At the HISS level, the C_Ga defect near the Al2O3-on-GaN(0001) interface (interface 1 (Al2O3 on Ga-polar GaN(0001)), 3.3 Å into the GaN) (remark: one site in one model; the same calculation in HSE06 missed its lab check) shows a +1/-1 CTL relative to the GaN VBM of 3.52 eV.
At the TASK level, a (V_N + 2H) defect near the interface of Si3N4 on the polar surfaces of GaN (interface 2, GaN (000-1) (N face)/amorphous Si3N4, d = 1.4 Å into the Si3N4) (remark: one site in one model; one charge is only metastable; the passivant doesn't stay bonded at the defect; the same calculation in HSE06 missed its lab check) shows a +3/+2 CTL relative to the GaN VBM of 3.13 eV and a +2/+1 CTL relative to the GaN VBM of -0.73 eV.
According to HISS, interstitial H near the interface of SiO2 on GaN(1-100) (3.3 Å into the amorphous SiO2 from interface 1, bonded to 1 O at charge +1, bonded to 1 Si at charge -1) (remark: one site in one model; one charge is only metastable; its depth differs with its charge; the same calculation in HSE06 missed its lab check) has a +1/0 CTL relative to the GaN VBM of 5.25 eV.